Computed values

At the WC level, Lu4NiCd (space group No. 216) (remark: doubtful: it includes the strain energy of another functional's geometry) shows an E_form of -0.31 eV atom⁻¹.
According to GGA-PBEsol, RbO4Cl (space group No. 63) has an E_form of -0.77 eV atom⁻¹. When RbO4Cl (Pnma) is measured, the formation enthalpy is -104.5 kcal/mol, or -0.75526 eV/atom (298 K).
According to PET-MAD-S 1.6 (machine-learned potential), 14H-carborundum has an E_form of -0.34 eV atom⁻¹. Experiment gives SiC (phase not stated) a formation enthalpy of -65.3 kJ/mol, or -0.338 eV/atom (298 K).
At the MACE-MPA-0 (machine-learned potential) level, LaY2AlO6 (space group No. 156) shows an E_form of -3.22 eV atom⁻¹.